zinc-blende SiGe
functional: revPBE
remark: doubtful: it includes the strain energy of another functional's geometry
total-energy difference E − E_Imm2: 7.38 meV atom⁻¹

MgSiO3 [Imm2], space group Cm before optimization
functional: rigid-ion Morse (force field)
total-energy difference E − E_Imm2: 0.00 meV atom⁻¹

6H-SiC [P63mc], started as P63mc (form 1)
functional: non-SCC DFTB (tight binding)
total-energy difference E − E_Imm2: -593.2 meV atom⁻¹

SnGe [P63mc]
functional: GGA-PBE
total-energy difference E − E_Imm2: -16.32 meV atom⁻¹